Sc2Rh2Ga3Ge [Cm] by r²SCAN => unscreened plasma energy of free electrons 4.42 eV, least unscreened plasma energy over polarisations 3.70 eV, lowest plasmon 15.92 eV, plasmonic quality −ε1/ε2 at 633 nm 0.14, sunlight absorbed by an opaque piece 44 %, daylight through a 10 nm film 32 %